Relaxed structures from a DFT study of interstitial O near the interface of orthorhombic HfO2(100) on amorphous SiO2

They can include metastable forms and reference structures, such as a clean host or a free molecule. Learned potentials proposed many of the starting structures, and made any amorphous part.

A periodic cell (Hf50O175Si37, charge +2), relaxed in HSE06:
262
Lattice="11.2608 0 0 0.0512 11.2991 0 0 0 25.829" pbc="T T T"
O 9.649 7.963 0.001
O 11.171 10.218 0.028
O 6.719 1.075 0.144
O 2.874 6.001 0.149
O 4.94 7.639 0.203
O 9.276 1.907 0.298
O 0.34 6.751 0.315
O 7.241 8.831 0.26
O 4.867 4.131 0.435
O 2.458 10.908 0.37
Hf 2.415 1.827 0.919
Hf 9.084 4.106 0.942
Hf 1.091 4.945 0.924
Hf 3.55 9.268 1.043
Hf 11.258 8.563 1.168
Hf 6.809 10.676 1.236
Hf 4.622 5.872 1.263
Hf 10.433 0.599 1.415
Hf 5.892 2.781 1.352
Hf 8.201 7.369 1.392
O 4.23 1.592 1.784
O 10.874 3.699 1.845
O 8.759 10.693 1.751
O 6.551 6.182 1.887
O 1.861 8.42 1.887
O 0.95 1.085 2.438
O 7.681 3.317 2.425
O 2.028 3.383 2.433
O 5.333 10.049 2.398
O 9.896 7.897 2.544
O 8.859 5.585 2.579
O 4.166 7.875 2.635
O 6.476 1.007 2.72
O 3.239 5.561 2.656
O 11.006 10.18 2.658
O 0.734 6.114 2.947
O 7.491 8.617 2.999
O 3.031 10.676 3.023
O 9.779 1.61 3.11
O 5.309 3.971 3.051
Hf 4.602 0.499 3.575
Hf 0.272 2.827 3.586
Hf 7.037 5.084 3.63
Hf 2.423 7.286 3.583
Hf 9.243 9.653 3.681
Hf 5.642 8.547 3.945
Hf 1.272 10.824 3.949
Hf 7.93 1.801 3.999
Hf 3.433 4.044 3.993
Hf 10.275 6.271 3.994
O 3.51 1.951 4.476
O 10.317 4.218 4.522
O 5.826 6.492 4.509
O 1.262 8.741 4.496
O 8.081 11.048 4.535
O 0.533 1.27 5.005
O 9.544 8.069 5.044
O 5.066 10.311 5.023
O 7.288 3.55 5.056
O 2.755 5.795 5.106
O 1.687 3.521 5.215
O 8.439 5.803 5.215
O 3.942 8.045 5.242
O 10.679 10.331 5.226
O 6.17 1.293 5.318
O 4.668 4.242 5.73
O 0.181 6.504 5.723
O 6.93 8.786 5.699
O 2.475 11.029 5.718
O 9.141 2.021 5.75
Hf 2.315 1.772 6.238
Hf 4.565 6.31 6.244
Hf 0.082 8.589 6.216
Hf 9.082 4.064 6.255
Hf 6.837 10.842 6.251
Hf 10.336 0.619 6.553
Hf 5.846 2.862 6.639
Hf 1.365 5.101 6.617
Hf 8.094 7.393 6.576
Hf 3.667 9.63 6.586
O 1.938 8.516 7.109
O 4.116 1.75 7.227
O 10.905 3.951 7.163
O 6.388 6.231 7.185
O 8.645 10.799 7.17
O 0.829 1.132 7.56
O 9.868 7.93 7.629
O 7.612 3.427 7.708
O 3.145 5.63 7.677
O 5.414 10.197 7.677
O 8.765 5.655 7.829
O 4.31 7.91 7.849
O 11.007 10.164 7.76
O 1.992 3.367 7.924
O 6.498 1.148 7.952
O 0.771 6.226 8.33
O 9.751 1.729 8.416
O 5.249 3.975 8.435
O 7.518 8.523 8.364
O 3.086 10.775 8.36
Hf 2.488 7.407 8.796
Hf 9.216 9.703 8.825
Hf 4.729 0.614 8.928
Hf 0.181 2.866 8.896
Hf 6.954 5.191 8.882
Hf 10.193 6.408 9.149
Hf 1.216 10.796 9.073
Hf 7.912 1.893 9.294
Hf 3.417 3.99 9.294
Hf 5.693 8.659 9.297
O 1.2 8.727 9.601
O 10.306 4.335 9.835
O 3.566 1.963 10.019
O 5.841 6.589 9.957
O 8.248 11.19 9.961
O 0.675 1.235 10.056
O 2.701 5.799 10.23
O 9.613 8.16 10.222
O 5.093 10.395 10.309
O 10.691 10.357 10.305
O 7.287 3.681 10.368
O 8.405 5.975 10.383
O 3.84 8.152 10.414
O 6.174 1.415 10.576
O 1.615 3.522 10.63
O 0.035 6.557 11.011
O 6.987 8.893 11.01
O 2.2 10.805 11.038
O 9.11 2.175 11.121
O 4.693 4.347 11.052
Hf 4.324 6.356 11.341
Hf 9.01 4.222 11.425
Hf 0.219 8.665 11.393
Hf 2.152 1.543 11.475
Hf 9.936 0.381 11.635
Hf 6.743 10.911 11.648
Hf 1.191 5.217 11.828
Hf 8.329 7.593 11.788
Hf 5.855 2.953 12.027
Hf 3.41 9.583 12.141
O 1.928 8.263 12.233
O 0.258 1.466 12.549
O 10.776 3.983 12.541
O 8.464 10.973 12.581
O 2.99 5.755 12.81
O 8.551 5.791 12.841
O 3.476 0.76 12.851
O 4.776 7.651 12.868
O 9.945 8.126 12.865
O 11.008 10.271 12.887
O 6.066 1.193 13.077
O 7.401 3.719 13.142
O 5.266 10.244 13.101
O 1.85 3.216 13.265
Si 0.233 2.821 13.403
O 4.45 3.261 13.482
O 7.324 8.115 13.544
Si 4.797 0.406 13.753
O 0.792 5.842 13.783
Si 5.967 7.451 13.909
Si 7.66 5.095 14.011
Si 10.389 9.242 13.987
O 2.887 9.774 14.123
O 6.214 5.862 14.177
Si 2.281 6.018 14.287
Si 3.135 3.407 14.361
O 0.43 8.662 14.747
O 10.919 2.583 14.838
O 2.903 4.806 15.145
O 2.639 7.385 15.139
Si 1.972 8.944 15.112
O 9.271 9.57 15.1
O 4.755 0.615 15.365
O 2.826 2.249 15.439
O 8.459 5.084 15.391
O 5.224 8.084 15.43
O 4.402 7.293 15.93
O 0.387 0.243 15.964
Si 10.985 1.692 16.19
Si 4.088 1.763 16.332
O 5.006 3.115 16.445
O 9.497 7.318 16.365
O 9.445 1.46 16.609
Si 9.311 5.742 16.633
Si 9.246 8.906 16.602
O 1.897 9.505 16.631
O 10.67 4.904 16.875
Si 0.643 10.414 17.134
O 7.443 3.046 17.204
O 0.506 2.591 17.276
O 7.818 9.128 17.385
O 10.522 9.57 17.361
Si 5.991 3.568 17.653
O 3.684 1.338 17.838
Si 8.606 2.13 17.817
Si 10.976 3.787 18.036
O 6.056 5.155 18.016
O 8.579 5.554 18.035
O 0.998 11.218 18.484
O 9.638 3.077 18.636
O 7.923 0.966 18.685
Si 7.278 5.785 18.929
Si 7.078 8.899 18.857
O 5.512 2.778 18.966
O 5.464 9.063 19.137
O 0.584 4.384 19.223
O 7.265 7.352 19.215
Si 4.244 1.839 19.299
O 1.252 6.905 19.639
O 10.004 0 19.874
Si 8.42 0.078 19.939
O 7.82 9.905 19.873
Si 0.333 10.922 19.934
O 4.754 0.56 20.111
O 0.498 9.346 20.111
O 3.261 2.636 20.322
O 7.397 5.027 20.333
Si 1.118 5.433 20.3
O 3.064 8.721 20.338
Si 1.536 8.218 20.547
Si 4.67 8.781 20.554
O 2.585 5.058 20.823
O 0.95 0.46 21.118
O 5.036 4.334 21.159
O 8.027 0.838 21.28
O 5.168 7.43 21.297
Si 3.523 3.884 21.361
Si 6.542 4.591 21.632
O 0.165 5.506 21.61
Si 4.689 0.18 21.688
O 5.035 9.905 21.662
O 1.107 7.893 22.076
O 7.204 3.238 22.186
O 3.253 0.461 22.308
Si 7.247 1.65 22.399
Si 1.681 0.659 22.526
O 5.762 1.035 22.532
O 6.474 5.749 22.764
Si 0.454 6.584 22.792
Si 5.451 7.006 22.838
O 3.325 3.665 22.961
O 1.367 2.121 23.141
O 4.078 6.681 23.611
O 1.255 10.867 23.636
O 10.359 6.74 23.651
O 6.172 8.193 23.705
O 8.097 1.429 23.761
O 1.606 6.17 23.834
Si 2.499 2.841 24.087
Si 2.813 6.929 24.619
O 3.316 1.742 24.924
O 2.644 8.453 25.136
Si 10.147 6.419 25.237
Si 5.878 8.662 25.201
Si 1.155 11.055 25.217
Si 7.91 1.924 25.253
O 1.873 3.561 25.464
O 10.635 4.771 25.498
O 7.415 3.416 25.627
O 5.209 10.085 25.6
O 0.596 1.218 25.748
O 8.605 5.877 25.804

A periodic cell (Hf50O175Si37, charge +1, net moment 1 μB), relaxed in HSE06:
262
Lattice="11.2608 0 0 0.0512 11.2991 0 0 0 25.829" pbc="T T T"
O 9.645 7.964 0.001
O 11.168 10.219 0.028
O 6.716 1.074 0.142
O 2.867 6.003 0.154
O 4.93 7.642 0.207
O 9.272 1.905 0.292
O 0.335 6.751 0.317
O 7.235 8.83 0.262
O 4.862 4.133 0.436
O 2.454 10.912 0.366
Hf 2.411 1.83 0.918
Hf 9.079 4.106 0.945
Hf 1.085 4.944 0.93
Hf 3.545 9.277 1.058
Hf 11.257 8.565 1.169
Hf 6.809 10.677 1.238
Hf 4.618 5.874 1.267
Hf 10.43 0.601 1.417
Hf 5.887 2.782 1.354
Hf 8.199 7.369 1.395
O 8.758 10.694 1.747
O 4.227 1.589 1.779
O 10.87 3.693 1.843
O 6.549 6.181 1.885
O 1.856 8.419 1.892
O 0.95 1.084 2.436
O 7.68 3.314 2.423
O 2.025 3.385 2.428
O 5.332 10.046 2.397
O 9.897 7.895 2.543
O 8.858 5.584 2.576
O 4.161 7.875 2.636
O 6.471 1.007 2.717
O 3.241 5.559 2.662
O 11.004 10.181 2.657
O 0.734 6.109 2.944
O 5.308 3.968 3.05
O 7.491 8.617 2.994
O 3.029 10.671 3.012
O 9.777 1.61 3.107
Hf 4.601 0.496 3.578
Hf 0.272 2.826 3.59
Hf 7.037 5.082 3.634
Hf 2.423 7.284 3.592
Hf 9.245 9.649 3.688
Hf 5.643 8.544 3.949
Hf 7.928 1.798 4.004
Hf 3.433 4.043 4
Hf 10.276 6.268 3.999
Hf 1.272 10.822 3.953
O 3.507 1.949 4.467
O 10.316 4.215 4.516
O 5.825 6.489 4.505
O 1.261 8.74 4.495
O 8.079 11.046 4.528
O 0.531 1.268 5.002
O 9.544 8.066 5.041
O 5.064 10.308 5.016
O 7.287 3.548 5.053
O 2.754 5.792 5.109
O 1.687 3.519 5.211
O 8.44 5.798 5.209
O 3.941 8.042 5.236
O 10.682 10.328 5.226
O 6.17 1.289 5.314
O 9.141 2.016 5.745
O 4.667 4.239 5.727
O 0.185 6.501 5.719
O 6.931 8.782 5.689
O 2.478 11.028 5.708
Hf 2.315 1.77 6.244
Hf 0.084 8.586 6.225
Hf 9.082 4.06 6.262
Hf 4.563 6.311 6.253
Hf 6.836 10.839 6.255
Hf 10.335 0.616 6.563
Hf 5.843 2.859 6.646
Hf 1.367 5.097 6.628
Hf 8.093 7.389 6.58
Hf 3.665 9.626 6.59
O 1.94 8.512 7.109
O 4.118 1.739 7.214
O 10.91 3.943 7.154
O 6.388 6.222 7.179
O 8.646 10.791 7.161
O 0.835 1.125 7.558
O 9.871 7.921 7.62
O 7.613 3.421 7.701
O 3.149 5.627 7.681
O 5.412 10.191 7.664
O 8.763 5.649 7.82
O 4.313 7.903 7.836
O 11.007 10.16 7.762
O 6.5 1.142 7.946
O 1.998 3.363 7.918
O 0.775 6.217 8.329
O 7.517 8.514 8.344
O 9.755 1.725 8.405
O 5.247 3.965 8.433
O 3.087 10.77 8.355
Hf 2.5 7.4 8.812
Hf 9.213 9.693 8.83
Hf 4.733 0.609 8.931
Hf 0.191 2.859 8.901
Hf 6.952 5.186 8.889
Hf 1.222 10.779 9.088
Hf 10.195 6.396 9.151
Hf 7.917 1.887 9.296
Hf 3.417 3.992 9.316
Hf 5.694 8.65 9.307
O 1.194 8.715 9.595
O 10.297 4.321 9.811
O 8.254 11.19 9.947
O 3.566 1.954 10.016
O 5.846 6.582 9.966
O 0.673 1.223 10.053
O 2.711 5.799 10.239
O 9.615 8.148 10.206
O 10.688 10.345 10.301
O 5.112 10.393 10.286
O 7.286 3.672 10.356
O 8.403 5.96 10.369
O 3.841 8.137 10.395
O 6.174 1.411 10.573
O 1.616 3.514 10.616
O 11.281 6.537 11.007
O 7.008 8.904 10.971
O 2.206 10.789 11.044
O 9.113 2.166 11.107
O 4.688 4.343 11.051
Hf 9.013 4.213 11.421
Hf 4.329 6.365 11.38
Hf 0.205 8.648 11.396
Hf 2.155 1.523 11.48
Hf 9.937 0.372 11.631
Hf 6.736 10.903 11.646
Hf 1.202 5.218 11.843
Hf 8.322 7.578 11.791
Hf 5.851 2.955 12.031
O 1.909 8.219 12.213
Hf 3.391 9.547 12.213
O 0.26 1.45 12.547
O 10.78 3.957 12.51
O 8.458 10.982 12.572
O 2.994 5.756 12.828
O 8.588 5.774 12.828
O 4.743 7.737 12.843
O 3.475 0.767 12.862
O 9.936 8.125 12.861
O 10.995 10.262 12.877
O 6.072 1.2 13.077
O 7.41 3.715 13.117
O 5.266 10.259 13.102
O 1.856 3.194 13.245
Si 0.238 2.813 13.39
O 4.451 3.252 13.487
O 7.309 8.088 13.47
Si 4.803 0.418 13.756
O 0.786 5.785 13.766
Si 5.923 7.502 13.93
Si 7.616 5.123 13.961
O 6.155 5.862 13.968
Si 10.377 9.242 13.992
O 2.815 9.767 14.119
Si 2.263 6.035 14.317
Si 3.127 3.405 14.357
O 10.918 2.588 14.825
O 0.396 8.68 14.771
O 2.877 4.785 15.145
O 2.581 7.357 15.146
Si 1.968 8.864 15.133
O 9.243 9.579 15.091
O 4.761 0.622 15.368
O 2.818 2.236 15.43
O 8.354 5.136 15.378
O 5.365 8.059 15.42
O 0.392 0.263 15.965
Si 10.981 1.705 16.182
Si 4.073 1.759 16.331
O 6.104 7.468 16.344
O 9.469 7.337 16.381
O 4.982 3.113 16.467
O 9.438 1.474 16.595
Si 9.237 5.764 16.614
Si 9.237 8.93 16.602
O 1.893 9.499 16.636
O 10.59 4.9 16.835
Si 0.651 10.416 17.118
O 7.423 3.042 17.201
O 0.485 2.62 17.269
O 10.522 9.589 17.35
O 7.849 9.2 17.427
Si 5.974 3.556 17.671
O 3.664 1.326 17.836
Si 8.591 2.128 17.805
Si 10.931 3.812 18.01
O 8.534 5.558 18.031
O 6.018 5.127 18.074
O 0.99 11.222 18.479
O 9.614 3.079 18.633
O 7.919 0.957 18.672
Si 7.245 5.799 18.937
Si 7.062 8.914 18.855
O 5.513 2.735 18.976
O 0.533 4.43 19.193
O 7.25 7.368 19.223
O 5.453 9.089 19.16
Si 4.23 1.816 19.296
O 1.248 6.922 19.646
O 9.992 0.002 19.882
Si 8.407 0.079 19.935
O 7.793 9.913 19.903
Si 0.323 10.93 19.924
O 4.72 0.535 20.116
O 0.487 9.357 20.125
O 3.253 2.625 20.319
Si 1.098 5.444 20.284
O 7.391 5.057 20.354
O 3.055 8.737 20.36
Si 1.529 8.232 20.556
Si 4.662 8.793 20.565
O 2.56 5.04 20.799
O 0.943 0.47 21.111
O 5.02 4.342 21.152
O 8.018 0.866 21.267
Si 3.509 3.88 21.348
O 5.154 7.434 21.305
Si 6.524 4.603 21.633
O 0.157 5.513 21.607
Si 4.672 0.177 21.696
O 5.019 9.903 21.693
O 1.097 7.9 22.084
O 7.183 3.25 22.192
O 3.24 0.47 22.322
Si 7.234 1.661 22.392
Si 1.666 0.665 22.523
O 5.751 1.042 22.526
O 6.448 5.748 22.779
Si 0.446 6.587 22.792
Si 5.435 7.013 22.843
O 3.308 3.668 22.95
O 1.351 2.125 23.142
O 4.062 6.693 23.618
O 1.239 10.872 23.634
O 10.351 6.738 23.652
O 6.164 8.194 23.712
O 8.085 1.435 23.755
O 1.596 6.173 23.838
Si 2.489 2.845 24.083
Si 2.799 6.935 24.628
O 3.309 1.749 24.92
O 2.628 8.458 25.146
Si 7.905 1.924 25.25
Si 10.142 6.419 25.239
Si 5.869 8.664 25.207
Si 1.15 11.057 25.216
O 1.866 3.566 25.461
O 10.63 4.771 25.5
O 7.41 3.416 25.627
O 5.203 10.088 25.604
O 0.591 1.221 25.748
O 8.601 5.877 25.804

A periodic cell (Hf50O175Si37, charge +1, net moment 1 μB), relaxed in HSE06:
262
Lattice="11.2608 0 0 0.0512 11.2991 0 0 0 25.829" pbc="T T T"
O 9.657 7.96 0.016
O 11.187 10.21 0.039
O 6.739 1.063 0.128
O 2.869 5.993 0.156
O 4.927 7.642 0.215
O 9.289 1.893 0.283
O 0.344 6.742 0.324
O 7.24 8.815 0.266
O 4.869 4.123 0.449
O 2.477 10.912 0.365
Hf 2.433 1.828 0.911
Hf 1.092 4.934 0.935
Hf 9.093 4.1 0.954
Hf 3.559 9.278 1.081
Hf 11.278 8.556 1.179
Hf 6.83 10.672 1.237
Hf 4.629 5.87 1.266
Hf 10.448 0.592 1.423
Hf 5.907 2.773 1.361
Hf 8.214 7.364 1.409
O 4.248 1.572 1.773
O 10.886 3.683 1.848
O 8.778 10.678 1.75
O 6.559 6.169 1.89
O 1.875 8.409 1.91
O 0.975 1.076 2.44
O 7.704 3.305 2.43
O 2.047 3.381 2.424
O 5.362 10.035 2.407
O 8.876 5.58 2.585
O 9.922 7.886 2.555
O 6.496 0.999 2.711
O 3.274 5.552 2.677
O 4.18 7.872 2.658
O 11.027 10.173 2.667
O 0.76 6.099 2.957
O 7.516 8.596 3.014
O 3.055 10.655 3.013
O 9.8 1.599 3.109
O 5.335 3.941 3.065
Hf 4.63 0.484 3.584
Hf 0.301 2.816 3.593
Hf 7.057 5.073 3.643
Hf 2.447 7.27 3.608
Hf 9.272 9.636 3.704
Hf 7.951 1.789 4.008
Hf 3.459 4.032 4.009
Hf 10.299 6.262 4.011
Hf 5.668 8.533 3.968
Hf 1.298 10.813 3.963
O 3.525 1.934 4.466
O 10.338 4.206 4.514
O 5.848 6.476 4.518
O 1.3 8.729 4.516
O 8.1 11.036 4.532
O 0.56 1.26 5.01
O 5.088 10.299 5.03
O 7.315 3.54 5.062
O 2.784 5.785 5.131
O 9.576 8.055 5.057
O 1.715 3.512 5.213
O 8.466 5.791 5.215
O 10.717 10.312 5.231
O 6.189 1.284 5.302
O 3.98 8.028 5.273
O 9.168 2.003 5.744
O 4.688 4.228 5.737
O 0.21 6.485 5.74
O 6.956 8.773 5.707
O 2.505 11.011 5.723
Hf 0.131 8.571 6.245
Hf 2.346 1.764 6.251
Hf 9.123 4.051 6.259
Hf 4.594 6.296 6.277
Hf 6.852 10.836 6.262
Hf 10.364 0.603 6.567
Hf 5.876 2.853 6.649
Hf 8.118 7.379 6.592
Hf 3.683 9.608 6.623
Hf 1.408 5.089 6.65
O 10.951 3.928 7.146
O 1.977 8.488 7.15
O 4.156 1.721 7.209
O 6.421 6.21 7.187
O 8.674 10.76 7.153
O 0.873 1.101 7.567
O 9.9 7.91 7.637
O 7.657 3.414 7.704
O 3.194 5.613 7.718
O 5.444 10.179 7.694
O 8.804 5.638 7.816
O 11.033 10.141 7.764
O 6.543 1.135 7.921
O 2.038 3.345 7.913
O 4.345 7.892 7.897
O 9.796 1.699 8.384
O 5.297 3.954 8.441
O 0.836 6.188 8.369
O 7.531 8.487 8.381
O 3.121 10.751 8.38
Hf 9.226 9.666 8.816
Hf 4.776 0.608 8.93
Hf 0.237 2.84 8.896
Hf 7.003 5.182 8.898
Hf 2.571 7.362 8.905
Hf 1.249 10.758 9.083
Hf 10.236 6.373 9.154
Hf 7.952 1.917 9.273
Hf 3.46 4 9.338
Hf 5.698 8.641 9.365
O 1.226 8.696 9.618
O 10.35 4.307 9.77
O 8.223 11.177 9.904
O 3.566 1.899 9.991
O 5.92 6.567 10.006
O 0.704 1.209 10.077
O 9.613 8.123 10.224
O 2.853 5.787 10.321
O 10.684 10.335 10.286
O 5.145 10.419 10.341
O 7.353 3.687 10.367
O 8.465 5.936 10.366
O 6.222 1.478 10.54
O 3.913 8.1 10.501
O 1.669 3.506 10.614
O 9.211 2.142 11.033
O 0.065 6.512 11.012
O 7.02 8.923 11.041
O 2.177 10.765 11.038
O 4.665 4.218 11.053
Hf 9.112 4.186 11.416
Hf 0.157 8.631 11.376
Hf 2.225 1.486 11.466
Hf 6.866 10.989 11.53
Hf 10.048 0.393 11.633
Hf 4.586 6.261 11.587
Hf 1.31 5.233 11.837
Hf 8.298 7.519 11.8
Hf 5.959 3.063 12.104
O 1.847 8.214 12.243
Hf 3.304 9.486 12.211
O 10.893 3.932 12.46
O 8.534 11.037 12.549
O 0.35 1.418 12.573
O 3.598 0.492 12.812
O 8.714 5.739 12.82
O 3.076 5.789 12.888
O 4.695 7.899 12.915
O 9.893 8.131 12.858
O 11.027 10.233 12.876
O 6.112 1.16 13.001
O 6.113 5.379 12.952
O 7.721 3.521 13.113
O 1.939 3.148 13.243
Si 0.31 2.806 13.38
O 5.571 10.169 13.387
O 7.249 7.969 13.517
O 4.484 3.07 13.551
Si 7.537 5.065 13.718
Si 4.903 0.418 13.786
O 0.856 5.724 13.775
Si 5.833 8.57 13.834
Si 10.369 9.232 13.988
O 2.848 9.682 14.171
Si 3.161 3.335 14.398
Si 2.314 5.994 14.366
O 10.94 2.584 14.792
O 0.374 8.648 14.777
O 9.218 9.603 15.064
O 2.929 4.725 15.169
O 2.554 7.309 15.239
Si 1.942 8.819 15.174
O 7.949 5.284 15.27
O 4.817 0.627 15.386
O 2.789 2.149 15.444
O 5.485 8.609 15.482
O 5.605 7.359 15.911
O 0.321 0.275 15.992
Si 10.93 1.734 16.169
O 9.347 7.331 16.277
Si 4.05 1.713 16.358
O 9.371 1.528 16.548
O 4.89 3.108 16.479
Si 8.99 5.77 16.464
O 10.312 4.834 16.645
Si 9.164 8.919 16.563
O 1.825 9.497 16.655
Si 0.573 10.409 17.125
O 7.337 3.065 17.162
O 0.392 2.691 17.254
O 10.446 9.562 17.337
O 7.763 9.17 17.384
Si 5.895 3.576 17.66
Si 8.512 2.156 17.765
O 3.673 1.253 17.859
Si 10.768 3.89 17.914
O 8.377 5.6 17.93
O 5.892 5.147 18.057
O 0.915 11.214 18.486
O 7.87 0.964 18.628
O 9.507 3.122 18.606
Si 7.004 8.932 18.838
Si 7.132 5.821 18.898
O 5.479 2.743 18.972
O 0.337 4.635 19.05
O 7.154 7.383 19.213
O 5.4 9.129 19.16
Si 4.229 1.789 19.311
O 1.252 6.988 19.646
O 9.936 0.05 19.897
Si 8.349 0.106 19.91
O 7.768 9.925 19.861
Si 0.261 10.952 19.942
O 4.768 0.546 20.155
Si 1.009 5.497 20.215
O 0.417 9.382 20.171
O 3.224 2.58 20.313
O 7.31 5.058 20.301
O 3.012 8.822 20.382
Si 1.498 8.283 20.58
Si 4.623 8.83 20.575
O 2.441 4.959 20.686
O 0.898 0.491 21.119
O 4.93 4.388 21.114
O 7.921 0.881 21.235
Si 3.431 3.873 21.305
O 5.093 7.457 21.3
Si 6.444 4.616 21.588
O 0.113 5.564 21.571
Si 4.663 0.185 21.733
O 5.012 9.913 21.721
O 1.089 7.921 22.106
O 7.093 3.261 22.151
O 3.21 0.475 22.304
Si 7.187 1.682 22.392
Si 1.638 0.666 22.525
O 5.72 1.042 22.598
O 6.404 5.758 22.738
Si 0.432 6.597 22.787
Si 5.402 7.028 22.834
O 3.242 3.686 22.913
O 1.318 2.12 23.154
O 4.04 6.704 23.623
O 1.236 10.863 23.637
O 8.09 1.489 23.727
O 10.343 6.735 23.66
O 6.152 8.189 23.712
O 1.583 6.17 23.831
Si 2.466 2.851 24.072
Si 2.779 6.935 24.637
O 3.31 1.762 24.897
Si 7.921 1.927 25.242
Si 10.148 6.414 25.249
O 2.61 8.454 25.167
Si 5.872 8.658 25.212
Si 1.166 11.048 25.221
O 1.863 3.565 25.458
O 10.637 4.766 25.505
O 7.423 3.413 25.64
O 5.212 10.084 25.612
O 0.608 1.212 25.754
O 8.609 5.872 25.815
